Relaxed structures from a DFT study of these cases:
- an N vacancy with added 2 H near the interface of Si3N4 on Si(001)
- an N vacancy near the interface of Si3N4 on Si(001)

They can include metastable forms and reference structures, such as a clean host or a free molecule. Learned potentials proposed many of the starting structures, and made any amorphous part.

A periodic cell (H20N71Si163, charge -1), relaxed in r2SCAN:
254
Lattice="11.5491 0 0 0 11.5491 0 0.5542 0.4135 28.1478" pbc="T T T"
N 6.833 3.54 0.008
N 11.374 5.047 0.069
Si 6.566 8.964 0.057
N 6.554 10.653 0.12
H 0.064 6.017 0.239
N 4.013 3.961 0.44
N 4.153 0.255 0.566
Si 9.704 0.477 0.797
Si 9.906 4.564 0.967
Si 9.717 8.477 0.977
Si 2.455 3.493 1.129
Si 5.616 3.814 1.196
Si 2.543 11.549 1.232
Si 2.812 7.743 1.323
Si 5.641 11.433 1.409
Si 5.208 7.844 1.547
Si 9.961 2.381 2.218
Si 2.116 5.681 2.338
Si 9.764 6.391 2.374
Si 5.877 5.813 2.505
Si 9.628 10.216 2.485
Si 5.983 1.936 2.57
Si 2.163 9.658 2.568
Si 2.261 1.833 2.693
Si 5.714 9.692 2.926
Si 8.028 2.167 3.724
Si 0.18 6.058 3.701
Si 0.198 2.151 3.787
Si 7.868 6.05 3.772
Si 0.1 9.888 3.767
Si 3.959 5.774 3.885
Si 4.138 1.935 4.049
Si 7.823 9.851 3.955
Si 3.837 9.739 4.218
Si 0.187 4.107 5.112
Si 7.931 4.078 5.122
Si 0.172 7.925 5.142
Si 0.17 0.225 5.196
Si 7.894 0.272 5.229
Si 7.853 7.885 5.245
Si 4.046 3.928 5.301
Si 3.948 7.702 5.317
Si 4.004 0.125 5.491
Si 9.836 4.049 6.519
Si 9.816 0.174 6.602
Si 2.066 4.022 6.571
Si 6.019 4.023 6.563
Si 2.025 7.839 6.62
Si 5.928 7.833 6.602
Si 9.817 7.849 6.553
Si 2.017 0.195 6.696
Si 6.011 0.181 6.687
Si 9.825 2.141 7.924
Si 9.827 5.935 7.938
Si 9.822 9.757 7.947
Si 2.048 2.143 7.999
Si 5.983 2.138 7.987
Si 2.063 5.921 7.969
Si 5.971 5.921 7.959
Si 5.975 9.748 7.979
Si 2.077 9.757 7.984
Si 4.019 2.139 9.311
Si 7.921 2.132 9.32
Si 4.019 5.936 9.299
Si 7.897 5.923 9.301
Si 7.902 9.717 9.327
Si 4.027 9.761 9.323
Si 11.698 2.134 9.367
Si 11.723 5.913 9.35
Si 11.728 9.73 9.363
Si 4.027 0.17 10.619
Si 7.912 0.154 10.594
Si 11.734 11.704 10.648
Si 7.895 4.048 10.717
Si 4.015 4.05 10.703
Si 4.035 7.824 10.711
Si 7.897 7.791 10.72
Si 11.735 4.043 10.764
Si 11.745 7.799 10.759
Si 5.983 0.189 11.917
Si 2.117 0.193 11.995
Si 9.806 11.649 11.972
Si 2.132 4.047 12.128
Si 5.941 4.048 12.055
Si 9.805 4.046 12.097
Si 9.805 7.746 12.107
Si 2.14 7.803 12.137
Si 5.96 7.792 12.089
Si 9.824 2.035 13.272
Si 5.903 2.076 13.314
Si 9.798 9.722 13.344
Si 2.108 9.823 13.349
Si 6.017 9.828 13.264
Si 2.15 2.083 13.416
Si 2.176 5.907 13.627
Si 5.927 5.886 13.56
Si 9.83 5.886 13.607
Si 7.875 1.998 14.535
Si 4.109 9.967 14.573
Si 11.722 2.041 14.655
Si 7.882 9.72 14.699
Si 11.709 9.735 14.692
Si 4.057 2.128 14.819
Si 7.845 5.809 14.949
Si 11.788 5.888 15.012
Si 4.089 5.902 15.123
Si 4.174 8.188 16.001
Si 7.881 11.71 15.951
Si 11.653 11.674 15.988
Si 7.944 3.697 16.109
Si 4.02 11.744 16.132
Si 11.763 3.799 16.209
Si 7.804 7.843 16.174
Si 0.323 7.945 16.238
Si 4.072 3.785 16.545
H 9.662 9.77 17.147
Si 2.019 2.646 17.164
Si 9.731 0.644 17.31
Si 9.777 8.28 17.33
Si 9.854 3.12 17.384
Si 2.383 8.635 17.396
Si 1.983 11.665 17.362
Si 6.035 11.682 17.387
Si 5.953 8.518 17.513
Si 6.203 3.222 17.639
N 6.111 10.13 18.216
N 2.071 10.148 18.3
N 1.589 1.452 18.48
N 6.247 1.543 18.468
N 2.893 7.458 18.57
H 11.812 7.62 18.809
H 6.466 6.714 18.915
N 5.737 7.421 18.862
H 6.886 10.112 18.893
N 9.784 3.912 18.956
N 6.684 4.322 18.959
H 10.585 6.107 19.264
H 2.747 3.119 19.447
N 4.122 5.12 19.436
Si 4.226 6.823 19.41
Si 1.474 7.188 19.494
Si 9.931 11.17 19.469
N 1.327 5.49 19.621
Si 9.79 8.696 19.636
N 11.09 9.877 19.576
Si 8.242 4.034 19.675
Si 11.228 4.845 19.805
Si 1.207 10.054 19.822
Si 0.742 1.455 20.003
Si 2.615 4.427 20.053
Si 6.382 1.691 20.208
Si 5.446 4.351 20.215
N 8.712 10.092 20.152
N 10.651 0.931 20.269
H 10.023 1.73 20.291
N 0.553 3.117 20.492
N 7.793 2.586 20.648
N 1.669 8.591 20.603
N 5.13 2.757 20.756
H 4.027 10.477 20.752
N 1.53 11.497 20.829
H 6.216 8.767 20.89
N 9.259 7.776 21.037
N 8.375 5.035 21.098
N 3.937 7.166 21.147
N 5.853 0.51 21.472
N 10.94 5.161 21.53
Si 3.019 8.501 21.62
Si 8.354 9.227 21.625
N 5.706 5.2 21.699
H 6.451 5.883 21.727
Si 9.532 6.165 21.747
N 6.607 9.189 21.736
N 3.881 10.206 21.736
N 2.987 4.46 21.782
Si 11.248 3.49 21.934
Si 8.311 3.571 21.988
Si 4.865 1.811 22.159
Si 4.148 5.747 22.185
Si 2.542 11.507 22.226
N 3.155 1.575 22.322
N 9.798 2.753 22.343
H 11.54 8.686 22.31
Si 5.716 10.539 22.291
Si 2.474 3.131 22.777
H 11.014 11.615 22.805
N 0.802 3.022 23.148
N 11.322 8.048 23.064
N 2.469 8.283 23.143
N 8.946 9.563 23.257
H 0.724 5.301 23.515
N 9.232 6.482 23.46
N 8.016 3.817 23.699
N 8.215 0.956 23.849
N 5.419 2.036 23.811
Si 9.825 8.112 23.84
N 10.889 11.544 23.816
Si 9.131 2.423 23.874
N 4.166 5.996 23.904
Si 1.158 7.53 23.867
N 2.125 10.908 23.852
N 1.385 5.883 24.003
N 6.032 10.826 23.988
Si 9.226 11.099 24.18
N 3.054 3.547 24.324
Si 6.583 0.902 24.436
H 4.389 7.923 24.35
Si 8.373 5.342 24.483
Si 2.675 9.328 24.451
Si 2.78 5.221 24.716
Si 11.985 2.793 24.795
N 4.314 8.853 24.754
Si 0.785 11.589 24.789
N 7.009 6.298 24.886
Si 4.434 2.821 25.045
Si 5.451 5.669 24.986
N 10.284 2.535 25.054
Si 5.587 9.786 25.32
N 1.422 8.437 25.353
N 1.271 1.533 25.533
N 10.109 8.421 25.563
N 11.951 4.136 25.842
N 5.199 4.166 25.761
N 8.805 10.854 25.859
N 9.1 4.901 26.011
N 11.902 10.728 26.149
N 6.572 1.026 26.178
Si 10.323 3.765 26.215
N 3.906 1.763 26.303
N 6.984 8.852 26.28
Si 11.664 9.048 26.271
Si 6.747 7.08 26.435
Si 8.824 9.24 26.359
N 2.783 5.372 26.452
N 4.75 10.62 26.521
N 5.161 6.548 26.554
Si 2.285 1.754 26.935
Si 7.998 0.408 27.03
Si 5.026 0.677 26.995
Si 4.411 5.091 27.046
H 4.082 10.06 27.034
Si 1.387 4.609 27.12
H 10.301 3.295 27.602
Si 8.565 5.088 27.673
N 7.769 6.59 27.681
Si 11.994 11.098 27.829
N 9.028 1.352 27.896
N 2.035 3.221 27.918
H 2.992 8.34 28.038
N 11.603 9.266 28.033
N 2.03 11.915 27.99
H 7.734 2.988 28.111
H 8.362 7.318 28.069
N 8.843 9.008 28.067

A periodic cell (H20N71Si163, charge +1), relaxed in r2SCAN:
254
Lattice="11.5491 0 0 0 11.5491 0 0.5542 0.4135 28.1478" pbc="T T T"
N 6.843 3.538 0.013
N 11.375 5.043 0.081
Si 6.585 8.967 0.082
N 6.567 10.656 0.136
H 0.077 6.006 0.272
N 4.025 3.961 0.471
N 4.166 0.249 0.587
Si 9.722 0.468 0.824
Si 9.909 4.551 0.972
Si 9.73 8.473 0.989
Si 2.464 3.486 1.148
Si 5.633 3.807 1.211
Si 2.553 11.54 1.245
Si 2.814 7.733 1.322
Si 5.65 11.426 1.432
Si 5.212 7.834 1.549
Si 9.966 2.374 2.229
Si 2.114 5.672 2.338
Si 9.757 6.38 2.373
Si 5.881 5.805 2.51
Si 9.63 10.206 2.497
Si 5.991 1.928 2.582
Si 2.163 9.644 2.569
Si 2.261 1.821 2.703
Si 5.713 9.676 2.935
Si 8.032 2.155 3.729
Si 0.172 6.04 3.694
Si 0.198 2.139 3.793
Si 7.865 6.038 3.773
Si 0.1 9.873 3.767
Si 3.956 5.759 3.882
Si 7.82 9.835 3.958
Si 4.139 1.923 4.055
Si 3.831 9.721 4.221
Si 0.176 4.095 5.11
Si 7.921 4.065 5.12
Si 0.157 7.906 5.13
Si 0.16 0.21 5.192
Si 7.884 0.257 5.225
Si 7.842 7.869 5.24
Si 4.036 3.914 5.301
Si 3.936 7.681 5.313
Si 3.994 0.109 5.49
Si 9.822 4.032 6.513
Si 9.802 7.828 6.54
Si 9.802 0.153 6.592
Si 2.051 4.004 6.564
Si 6.009 4.006 6.56
Si 2.004 7.812 6.603
Si 5.917 7.81 6.593
Si 2.002 0.176 6.686
Si 6.001 0.16 6.681
Si 9.803 2.12 7.909
Si 9.804 5.919 7.926
Si 9.797 9.733 7.931
Si 2.025 2.123 7.986
Si 5.964 2.117 7.977
Si 2.038 5.901 7.958
Si 5.955 5.903 7.955
Si 2.044 9.73 7.958
Si 5.956 9.724 7.965
Si 3.994 2.112 9.292
Si 7.902 2.107 9.306
Si 11.67 2.107 9.349
Si 3.993 5.916 9.277
Si 7.881 5.907 9.298
Si 11.693 5.89 9.335
Si 3.992 9.724 9.282
Si 7.88 9.69 9.315
Si 11.696 9.7 9.339
Si 3.984 11.673 10.57
Si 7.891 11.675 10.574
Si 11.691 11.671 10.617
Si 3.985 4.029 10.674
Si 7.874 4.024 10.699
Si 11.692 4.015 10.74
Si 3.995 7.803 10.685
Si 7.87 7.774 10.721
Si 11.703 7.774 10.739
Si 2.075 11.689 11.945
Si 5.936 11.669 11.855
Si 5.911 4.029 12.023
Si 9.78 11.612 11.968
Si 2.092 4.028 12.084
Si 9.774 4.018 12.096
Si 9.78 7.734 12.111
Si 2.095 7.78 12.105
Si 5.912 7.772 12.063
Si 5.865 2.015 13.207
Si 2.102 2.042 13.328
Si 9.768 1.999 13.267
Si 2.057 9.792 13.326
Si 5.989 9.793 13.253
Si 9.779 9.701 13.37
Si 5.888 5.872 13.528
Si 2.11 5.88 13.584
Si 9.782 5.866 13.599
Si 7.779 1.899 14.477
Si 4.057 9.919 14.531
Si 11.692 1.992 14.597
Si 4.036 2.06 14.679
Si 7.846 9.656 14.703
Si 11.696 9.723 14.725
Si 7.79 5.796 14.928
Si 4.022 5.874 15.047
Si 11.744 5.873 14.996
Si 7.817 11.637 15.945
Si 7.75 3.639 15.974
Si 4.136 8.143 15.968
Si 11.625 11.685 16.016
Si 11.651 3.752 16.139
Si 4.025 11.722 16.064
Si 7.785 7.802 16.215
Si 11.833 7.924 16.269
Si 4.034 3.71 16.369
H 9.66 9.787 17.113
Si 9.645 3.032 17.159
Si 9.663 0.612 17.289
Si 2.02 11.708 17.331
Si 9.761 8.31 17.382
Si 2.362 8.643 17.37
Si 5.988 11.614 17.404
Si 1.963 3.135 17.472
Si 5.891 8.425 17.515
Si 6.073 3.148 17.613
N 6.038 10.047 18.23
N 2.102 10.207 18.252
N 1.832 1.598 18.384
N 6.176 1.488 18.471
H 1.882 4.171 18.532
H 9.873 4.786 18.64
N 2.875 7.509 18.58
N 9.349 3.89 18.656
N 5.644 7.251 18.798
N 6.428 4.275 18.935
H 6.384 6.56 18.853
H 6.82 10.043 18.896
H 11.801 7.722 18.999
Si 4.134 6.72 19.412
N 3.854 4.991 19.493
Si 10.025 11.323 19.501
Si 7.982 4.045 19.629
Si 1.559 7.45 19.639
N 11.161 10.009 19.615
Si 9.838 8.831 19.678
Si 1.289 10.198 19.809
H 10.313 1.999 19.869
Si 11.238 5.624 19.915
N 10.884 1.173 20.035
Si 1.027 1.555 19.96
N 1.364 5.865 20.096
Si 6.325 1.662 20.221
Si 5.231 4.259 20.218
N 8.813 10.243 20.241
Si 2.34 4.502 20.325
N 7.715 2.616 20.63
N 1.045 3.199 20.559
N 1.79 8.815 20.657
N 5.017 2.668 20.751
H 4.095 10.482 20.818
N 1.681 11.62 20.782
H 6.249 8.785 20.93
N 8.334 5.071 21.004
N 9.255 7.851 21.031
N 3.923 7.156 21.147
N 5.885 0.518 21.523
N 5.65 5.159 21.633
N 10.885 5.236 21.56
H 6.454 5.769 21.595
Si 9.428 6.221 21.748
Si 3.11 8.545 21.681
Si 8.392 9.31 21.661
N 6.652 9.226 21.757
N 3.947 10.224 21.805
Si 8.377 3.591 21.906
Si 11.364 3.582 21.888
N 3.024 4.451 21.906
Si 4.888 1.803 22.231
N 9.891 2.795 22.221
Si 4.167 5.76 22.232
Si 2.597 11.528 22.278
Si 5.762 10.559 22.351
N 3.193 1.57 22.458
H 11.578 8.823 22.451
H 11.051 11.603 22.818
Si 2.504 3.124 22.885
N 11.339 8.059 23.07
N 0.822 3.043 23.157
N 2.508 8.243 23.169
N 8.98 9.6 23.283
N 9.2 6.531 23.452
N 8.105 3.844 23.611
N 8.26 0.99 23.828
Si 9.206 2.441 23.785
N 2.12 10.882 23.849
N 10.915 11.562 23.826
N 5.472 2.08 23.851
N 4.19 6.008 23.939
Si 1.175 7.525 23.882
Si 9.84 8.142 23.859
N 1.399 5.875 24.03
N 6.082 10.855 24.03
Si 9.252 11.13 24.206
H 0.575 5.364 24.319
N 3.067 3.559 24.418
H 4.43 7.934 24.373
Si 6.637 0.939 24.468
Si 8.384 5.347 24.475
Si 2.695 9.314 24.475
N 4.351 8.878 24.742
Si 12.01 2.796 24.801
Si 2.807 5.248 24.77
Si 0.802 11.591 24.81
N 7.021 6.291 24.897
N 10.312 2.553 25.006
Si 5.467 5.678 25.032
Si 4.465 2.833 25.104
Si 5.622 9.797 25.347
N 1.431 8.453 25.362
N 1.297 1.536 25.535
N 10.121 8.43 25.577
N 5.22 4.182 25.809
N 11.961 4.145 25.852
N 8.819 10.873 25.871
N 9.104 4.888 25.993
N 6.603 1.046 26.205
Si 10.322 3.751 26.204
N 11.907 10.738 26.166
N 3.932 1.754 26.328
N 7.007 8.858 26.282
Si 11.677 9.057 26.292
Si 8.836 9.255 26.372
N 2.799 5.395 26.502
Si 6.774 7.089 26.45
N 4.773 10.623 26.539
N 5.184 6.566 26.583
Si 5.055 0.676 27.023
Si 2.307 1.75 26.95
Si 8.02 0.418 27.06
Si 1.401 4.608 27.148
Si 4.427 5.112 27.092
H 4.12 10.059 27.067
H 10.295 3.251 27.576
Si 8.579 5.079 27.67
N 7.807 6.592 27.679
N 9.056 1.355 27.918
N 2.047 3.215 27.926
Si 12.009 11.099 27.852
H 3 8.328 28.035
N 11.618 9.266 28.048
N 2.046 11.911 27.996
H 7.745 2.986 28.119
H 8.399 7.314 28.077
N 8.858 9.017 28.076

A periodic cell (H20N71Si163, net moment 1 μB), relaxed in r2SCAN:
254
Lattice="11.5491 0 0 0 11.5491 0 0.5542 0.4135 28.1478" pbc="T T T"
N 6.846 3.538 0.019
Si 6.554 8.962 0.042
N 11.384 5.022 0.079
N 6.545 10.65 0.118
H 0.083 5.99 0.25
N 4.024 3.936 0.477
N 4.146 0.23 0.57
Si 9.704 0.464 0.797
Si 9.914 4.548 0.975
Si 9.711 8.476 0.966
Si 2.462 3.459 1.143
Si 5.633 3.801 1.213
Si 2.535 11.524 1.226
Si 2.805 7.724 1.319
Si 5.635 11.421 1.411
Si 5.202 7.835 1.538
Si 9.96 2.366 2.219
Si 2.114 5.662 2.337
Si 9.76 6.387 2.365
Si 5.878 5.81 2.503
Si 9.624 10.208 2.482
Si 5.985 1.92 2.575
Si 2.154 9.638 2.564
Si 2.254 1.802 2.701
Si 5.709 9.679 2.923
Si 8.028 2.158 3.724
Si 0.174 6.051 3.692
Si 0.192 2.142 3.789
Si 7.866 6.047 3.766
Si 0.094 9.88 3.762
Si 3.957 5.767 3.88
Si 7.817 9.845 3.949
Si 4.136 1.927 4.05
Si 3.83 9.731 4.211
Si 0.177 4.105 5.105
Si 7.923 4.075 5.113
Si 0.162 7.919 5.132
Si 0.16 0.216 5.192
Si 7.887 0.264 5.224
Si 7.847 7.881 5.237
Si 4.04 3.923 5.296
Si 3.942 7.695 5.31
Si 3.999 0.116 5.488
Si 9.824 4.051 6.511
Si 9.807 7.849 6.543
Si 9.805 0.169 6.597
Si 2.057 4.024 6.559
Si 6.014 4.023 6.556
Si 2.014 7.837 6.606
Si 5.923 7.83 6.593
Si 2.008 0.194 6.686
Si 6.006 0.177 6.682
Si 9.811 2.141 7.911
Si 9.812 5.94 7.929
Si 9.808 9.754 7.941
Si 2.035 2.145 7.983
Si 5.973 2.138 7.977
Si 2.05 5.924 7.955
Si 5.964 5.923 7.955
Si 5.968 9.745 7.972
Si 2.062 9.755 7.969
Si 4.004 2.144 9.292
Si 7.91 2.135 9.309
Si 11.684 2.14 9.348
Si 4.005 5.946 9.282
Si 7.888 5.934 9.303
Si 11.709 5.921 9.334
Si 7.89 9.717 9.326
Si 11.714 9.732 9.348
Si 4.012 9.762 9.301
Si 4.009 0.172 10.59
Si 7.903 0.159 10.582
Si 11.714 0.162 10.622
Si 3.998 4.06 10.678
Si 7.887 4.053 10.706
Si 11.715 4.051 10.741
Si 4.013 7.834 10.696
Si 7.881 7.799 10.733
Si 11.726 7.805 10.745
Si 5.962 0.185 11.886
Si 2.097 0.196 11.959
Si 5.923 4.065 12.029
Si 9.799 11.657 11.962
Si 2.111 4.068 12.096
Si 9.798 4.056 12.091
Si 2.116 7.818 12.121
Si 5.925 7.809 12.087
Si 9.801 7.764 12.113
Si 9.816 2.044 13.265
Si 5.905 2.082 13.261
Si 2.074 9.843 13.329
Si 5.986 9.847 13.263
Si 2.137 2.095 13.359
Si 9.793 9.744 13.351
Si 5.896 5.895 13.545
Si 2.142 5.918 13.604
Si 9.813 5.895 13.605
Si 7.853 2.001 14.507
Si 11.726 2.04 14.623
Si 4.058 9.991 14.558
Si 4.062 2.135 14.731
Si 7.862 9.729 14.679
Si 11.703 9.773 14.71
Si 7.816 5.839 14.921
Si 11.775 5.903 15.012
Si 4.043 5.91 15.094
Si 7.856 11.716 15.922
Si 7.864 3.724 16.05
Si 4.129 8.2 15.974
Si 11.646 11.719 16.021
Si 4.027 0.247 16.105
Si 11.747 3.784 16.178
Si 7.774 7.861 16.158
Si 11.835 7.974 16.244
Si 4.067 3.744 16.471
H 9.622 9.805 17.127
Si 9.687 0.677 17.288
Si 9.766 3.145 17.286
Si 9.741 8.318 17.322
Si 2.357 8.654 17.389
Si 2.013 11.727 17.378
Si 6.033 11.7 17.383
Si 1.996 3.114 17.547
Si 5.91 8.535 17.473
Si 6.173 3.207 17.633
N 6.078 10.139 18.181
N 2.115 10.208 18.269
N 6.269 1.549 18.459
N 1.701 1.575 18.457
N 2.764 7.404 18.543
H 11.861 5.195 18.707
H 6.381 6.702 18.844
N 5.66 7.416 18.779
N 9.637 3.982 18.86
N 6.607 4.335 18.932
H 11.574 7.313 18.9
H 6.804 10.105 18.907
H 2.074 4.035 19.019
Si 4.187 6.85 19.434
Si 9.945 11.212 19.432
N 4.08 5.142 19.472
Si 1.35 7.34 19.532
N 11.129 9.934 19.487
Si 9.81 8.764 19.631
Si 8.135 4.073 19.679
Si 11.101 4.434 19.704
Si 1.251 10.16 19.81
Si 0.812 1.46 19.991
N 10.703 0.972 20.197
Si 6.388 1.693 20.22
Si 5.383 4.32 20.212
N 8.753 10.144 20.151
H 10.07 1.758 20.294
Si 2.576 4.807 20.328
N 0.507 3.131 20.464
N 7.779 2.635 20.641
N 1.628 8.719 20.563
N 5.08 2.722 20.7
N 1.74 6.255 20.742
N 1.587 11.583 20.797
H 3.985 10.242 20.883
N 9.249 7.805 20.989
H 6.125 8.703 21.019
N 8.34 5.074 21.077
N 4.141 7.184 21.213
N 10.868 5.156 21.279
N 5.973 0.58 21.513
Si 2.552 7.686 21.534
H 6.553 5.786 21.636
Si 8.33 9.261 21.608
N 5.799 5.115 21.701
Si 9.515 6.199 21.692
N 6.606 9.249 21.734
N 3.159 4.403 21.896
N 3.972 10.414 21.889
Si 8.294 3.612 21.988
Si 11.259 3.564 21.962
Si 4.882 1.82 22.165
Si 2.641 11.498 22.223
N 9.807 2.82 22.335
Si 4.32 5.737 22.256
Si 5.681 10.594 22.296
N 3.169 1.598 22.378
H 11.579 8.782 22.497
H 11.019 11.565 22.788
Si 2.527 3.128 22.866
N 0.824 3.061 23.135
N 11.286 7.987 23.054
N 2.39 8.066 23.114
N 8.947 9.565 23.238
N 9.242 6.454 23.424
N 8.011 3.818 23.7
N 8.223 0.967 23.842
N 5.437 2.065 23.821
Si 9.795 8.109 23.834
N 2.082 10.844 23.792
N 10.883 11.534 23.798
Si 9.131 2.426 23.861
Si 1.08 7.442 23.943
N 4.222 5.974 23.955
N 6.043 10.847 24.003
N 1.347 5.801 24.096
Si 9.219 11.1 24.175
H 4.427 7.924 24.252
Si 2.659 9.254 24.299
Si 6.588 0.907 24.44
N 3.054 3.544 24.419
H 0.593 5.283 24.54
Si 8.386 5.333 24.486
N 4.294 8.838 24.677
Si 11.999 2.764 24.784
Si 2.818 5.231 24.764
Si 0.788 11.549 24.762
N 7.037 6.296 24.912
N 10.297 2.523 25.031
Si 4.458 2.81 25.085
Si 5.492 5.648 25.053
N 1.396 8.451 25.325
Si 5.55 9.782 25.281
N 1.294 1.499 25.495
N 10.087 8.413 25.555
N 5.225 4.148 25.815
N 11.957 4.09 25.871
N 8.799 10.854 25.851
N 9.121 4.881 26.009
N 11.872 10.733 26.14
N 6.572 1.024 26.186
Si 10.319 3.719 26.227
N 3.918 1.729 26.31
N 6.979 8.848 26.28
Si 11.653 9.054 26.259
Si 8.81 9.242 26.354
N 2.803 5.369 26.503
Si 6.772 7.084 26.463
N 4.746 10.583 26.522
N 5.195 6.53 26.602
Si 2.295 1.722 26.919
Si 7.995 0.403 27.029
Si 5.034 0.638 26.999
H 4.032 10.043 26.992
Si 1.408 4.578 27.149
Si 4.428 5.079 27.093
H 10.291 3.245 27.608
Si 8.584 5.079 27.677
N 7.809 6.589 27.694
Si 11.987 11.088 27.82
N 9.029 1.341 27.897
N 2.049 3.184 27.922
H 2.979 8.321 28.036
N 11.597 9.26 28.024
N 2.027 11.891 27.979
H 7.736 2.982 28.109
H 8.402 7.315 28.083
N 8.836 9.019 28.063
